ZnGaAlSeS₂Te (P1) was studied in PET-OMat-S+D3(BJ) (machine-learned potential), where its E_f equals -0.7 eV/atom. YAuSe₂ (C2/m) was studied in DFT-HSE06, where its E_f equals -1.4 eV/atom. Within PET-OMat-S (machine-learned potential), Cd₂Zn₂SeTe₃ (P3m1) is found to have an E_f of -0.5 eV/atom. HgBe₇S₅Se₃ (P3m1) was studied in r2SCAN+SOC, where its E_f equals -0.9 eV/atom. Within DFT-HSE06, TaSi₂ (Cmcm) is found to have an E_f of -0.3 eV/atom. Experiment gives TaSi2 (P6222) a formation enthalpy of -28 kcal/mol (approximate value). RbMgN3O6 (R3) was studied in SevenNet-0 (machine-learned potential), where its E_f equals -0.9 eV/atom. Within BLYP, Rb4KAgTe2H2 (I4/mmm) is found to have an E_f of -0.7 eV/atom. Within RPA@r2SCAN, Sr2Sn (Fm-3m) is found to have an E_f of -0.7 eV/atom. KAgSnF6 (P312) was studied in DFT-r2SCAN, where its E_f equals -2.5 eV/atom. InAl₅P₄Sb₂ (P3m1) was studied in PBEsol+D3(BJ) (remark: doubtful: it includes the strain energy of another functional's geometry), where its E_f equals -0.2 eV/atom. Within vdW-DF-cx, BaSr2Ca2O5 (C2/m) is found to have an E_f of -3.0 eV/atom. Al₅P₂As₃ (Cm) was studied in r2SCAN+D3(BJ)+SOC (remark: doubtful: it includes the strain energy of another functional's geometry), where its E_f equals -0.6 eV/atom. Pt₄ZnGa₃Ge₄ (P4̄3m) was studied in DFT-HSE06, where its E_f equals -0.5 eV/atom. Y2ZrN3 (P-3m1) was studied in r2SCAN+SOC, where its E_f equals -2.0 eV/atom. Within DFT-PBEsol, CsKH₂S₂ (Pm) is found to have an E_f of -0.8 eV/atom. Ir₄Ni₂AlIn₅ (I4/mmm) was studied in DFT-HSE06, where its E_f equals -0.3 eV/atom. Within DFT-PBEsol, Cd₂OSe (Pnma) is found to have an E_f of -0.7 eV/atom. Zr2TiCo6Ge3 (Immm) was studied in DFT-PBEsol, where its E_f equals -0.5 eV/atom. Within r2SCAN+SOC, LaZrPd₂Sb₂ (P3̄m1) is found to have an E_f of -1.0 eV/atom. Within DFT-r2SCAN, Rb₄Ta₃NbO₁₂ (Im3̄m) is found to have an E_f of -2.8 eV/atom. YPdZnGa₂ (I4̄m2) was studied in DFT-HSE06 (remark: doubtful: it includes the strain energy of another functional's geometry), where its E_f equals -0.7 eV/atom. AgPbSeI (R3m) was studied in DFT-PBEsol, where its E_f equals -0.4 eV/atom. Within DFT-r2SCAN, La₄HfZr₃Ge₄ (C2/m) is found to have an E_f of -0.7 eV/atom. Within SCAN, Sc₅InN₆ (Pmmm) (remark: doubtful: it includes the strain energy of another functional's geometry) is found to have an E_f of -1.8 eV/atom.